First-principles data

Formula, Case, Functional, Remark, ²⁷Al Fermi contact coupling A_iso [MHz], Axial part b of the aluminum-27 hyperfine interaction (A∥ = A_iso + 2b) [MHz]
corundum (alumina), "complex of Zr substituting for Al and Zn substituting for Al, charge +1, spin 1/2, about C1 symmetry, nucleus: Al with 6 O at 1.85 to 2.02 Å, 2.02 Å from the atom with the most spin", DD-PBE0 on HSE06 geometries, the isotropic part lacks core polarization, -9.39, 0.87
wurtzite aluminum nitride, "complex of Ca substituting for Al and Ca substituting for Al, charge 0, spin 1, about C1 symmetry, nucleus: Al with 4 N at 1.85 to 1.90 Å, 3.45 Å from the atom with the most spin", HSE, the isotropic part lacks core polarization, -15.1, 0.36